Simulation summary

[SevenNet-l3i5 (machine-learned potential)] Co2 Cu1 Ru1 (R3m, rhombohedral): formation energy from the elements = 0.16 eV per atom
[vdW-DF-cx] Lu2PbCl2 (R-3m), sheet, 1 layer (remark: doubtful: it includes the strain energy of another functional's geometry): formation energy from the elements = -1.36 eV per atom
[r2SCAN+SOC] Au1 Pd1 Ti3 Zr1 (I4/mmm, tetragonal): formation energy from the elements = -0.41 eV per atom
[HSE06] Cd1 Pb1 Rb4 Sn1 Zn1 (Cm, monoclinic) (remark: doubtful: it includes the strain energy of another functional's geometry): formation energy from the elements = -0.17 eV per atom
[r²SCAN] Ti4Cu9Ag3 (Pm-3m): formation energy from the elements = 0.00 eV per atom
[HSE06] ordered Ga0.5Al0.5As0.5Sb0.5 (Pmm2, orthorhombic): formation energy from the elements = -0.39 eV per atom
[MACE-MPA-0+D3(BJ) (machine-learned potential)] In3GaAlSb5 (Imm2): formation energy from the elements = -0.06 eV per atom
[LDA] ordered InZr0.5Ti0.5F5 (Cm, monoclinic) (remark: doubtful: it includes the strain energy of another functional's geometry): formation energy from the elements = -3.23 eV per atom
[LDA] Ga1 In1 O3 (Cmc2_1, orthorhombic) (remark: doubtful: it includes the strain energy of another functional's geometry): formation energy from the elements = -1.96 eV per atom
[HSE06] Ru4 Sc1 Sn3 (I4/mmm, tetragonal) (remark: doubtful: it includes the strain energy of another functional's geometry): formation energy from the elements = -0.56 eV per atom
[GAM] Co1 Sc1 Si2 Ti1 (C2/m, monoclinic) (remark: doubtful: it includes the strain energy of another functional's geometry): formation energy from the elements = -0.78 eV per atom
[r²SCAN] Al2 As3 In1 (Pmn2_1, orthorhombic): formation energy from the elements = -0.54 eV per atom
[r²SCAN] Ag1 Ru3 Ti4 (Fmmm, orthorhombic): formation energy from the elements = -0.52 eV per atom
[r²SCAN] Al1 Rb1 S2 (C2/c, monoclinic): formation energy from the elements = -1.53 eV per atom
[r²SCAN] ordered Mg0.25Cd0.75S0.25Te0.75 (P3m1, trigonal): formation energy from the elements = -0.76 eV per atom
[PBEsol] Ba4InO (I41/a): formation energy from the elements = -0.97 eV per atom